DFT results

When the band of the O-H stretch of OH bonded to Si (the higher in wavenumber of 2 such; one mode per cell) at the reacting site after the step O-SiMe3* + Al2Me6 → O-Al2Me5* + SiMe4 (earlier: SiMe3(NMe2) binds at O-H and loses NMe2 as HNMe2) on (101) surface of α-cristobalite SiO2 with 4.9 Q³ silanols/nm² (1.6 nm² cell) is calculated with GGA-PBEsol (remark: such values missed their lab check in r2SCAN+rVV10; the product may have lower forms), the vibrational frequency in the harmonic approximation is 3743 1/cm.